First-principles data

At the r²SCAN level, CCaO3 [P-1] shows a density of 2.77 g/cm³, an energy above competing phases of 7 meV/atom and a cohesive energy of 6.07 eV/atom. Experimentally, CCaO3 (R-3c) has a cohesive energy of 5.9062 eV per atom (298.15 K, enthalpy of atomisation at 298 K). Experimentally, CCaO3 (calcite, R-3c) has a density of 2.7 g/cm³.
According to r2SCAN+rVV10, CuAl3As2Se2 [P-4m2] has a density of 4.27 g/cm³, an energy above competing phases of 10 meV/atom and a cohesive energy of 4.02 eV/atom.
According to r2SCAN+rVV10, cubic ITl has a density of 7.50 g/cm³, an energy above competing phases of 9 meV/atom and a cohesive energy of 2.62 eV/atom. Experiment gives it a density of 7.37 g/cm³ (high-temperature cubic, powder, 293 K, X-ray density, X-ray diffraction) and a cohesive energy of 98.9 kcal/mol, or 2.14 eV per atom (CsCl type).
According to r2SCAN+rVV10, Ge2I6Mn [P-31m] has a density of 5.09 g/cm³, an energy above competing phases of 0 meV/atom and a cohesive energy of 2.73 eV/atom.
According to r2SCAN+rVV10, NiRe3 [P6_3/mmc] has a density of 19.03 g/cm³, an energy above competing phases of -101 meV/atom, a cohesive energy of 7.35 eV/atom and a states at Fermi level of 0.34 per eV per atom.
According to r2SCAN+rVV10, chalcopyrite As2BeSn [I-42d] has a density of 5.23 g/cm³, an energy above competing phases of -77 meV/atom and a cohesive energy of 3.61 eV/atom.
At the r2SCAN+rVV10 level, Co3Ta4Se12 [P-1] shows a density of 7.64 g/cm³, an energy above competing phases of -8 meV/atom and a cohesive energy of 4.99 eV/atom.
According to r²SCAN, Th2Cu2In [P4/mbm] has a density of 10.32 g/cm³, an energy above competing phases of -13 meV/atom, a cohesive energy of 4.72 eV/atom and a states at Fermi level of 0.76 per eV per atom.
According to r²SCAN, ordered Mg0.25Cd0.75S [P-4m2] has a density of 4.13 g/cm³, an energy above competing phases of 10 meV/atom and a cohesive energy of 3.10 eV/atom.
According to r2SCAN+rVV10, GdPdZn [P-62m] has a density of 9.32 g/cm³, an energy above competing phases of 12 meV/atom, a cohesive energy of 4.18 eV/atom and a states at Fermi level of 0.66 per eV per atom.
At the r²SCAN level, Mo3Nb6Ti [P2_1/m] shows a density of 8.70 g/cm³, a cohesive energy of 6.08 eV/atom and a states at Fermi level of 1.072 per eV per atom.
According to r²SCAN, InNaSe2 [R-3m] has a density of 5.12 g/cm³, an energy above competing phases of -45 meV/atom and a cohesive energy of 3.15 eV/atom.
At the r²SCAN level, Al9Co4Zr11 [Cmmm] shows a density of 5.69 g/cm³, an energy above competing phases of 30 meV/atom, a cohesive energy of 5.23 eV/atom and a states at Fermi level of 0.47 per eV per atom.
At the r2SCAN+rVV10 level, Ca4Cu3P5Zn2 [P6_3/mmc] shows a density of 4.12 g/cm³, an energy above competing phases of 0 meV/atom and a cohesive energy of 3.97 eV/atom.
According to r²SCAN, Mg7Sr2 [R-3m] has a density of 2.19 g/cm³, an energy above competing phases of 14 meV/atom, a cohesive energy of 1.80 eV/atom and a states at Fermi level of 0.55 per eV per atom.
At the r2SCAN+rVV10 level, Ag2CdSSe3Si [Cm] shows a density of 5.33 g/cm³, an energy above competing phases of 43 meV/atom and a cohesive energy of 3.40 eV/atom.